According to HSE06+D3, rhombohedral Pb2Bi2SnTe2Se2S2 [R-3m] has a volume per atom of 27.8 Å^3/atom.

According to r²SCAN, orthorhombic GaAl2Si2C2N3 [Imm2] has a volume per atom of 10.6 Å^3/atom.

According to PBE0, RbZnTiOF5 [Imma] has a volume per atom of 15.3 Å^3/atom.

At the r2SCAN+U level, tetragonal V3SiB6O12NI [I-4c2] shows a volume per atom of 10.0 Å^3/atom.

At the r2SCAN+rVV10 level, cubic MgSn2S4 [Fd-3m] shows a volume per atom of 23.4 Å^3/atom.

At the r2SCAN+rVV10 level, tetragonal Ba4Pt2Si [I-42d] shows a volume per atom of 32.7 Å^3/atom.

According to r2SCAN+U, tetragonal MnFeO2 [P-4m2] has a volume per atom of 12.6 Å^3/atom.

At the r²SCAN level, cubic Ba3Au2Al2O5 [I213] shows a volume per atom of 19.7 Å^3/atom.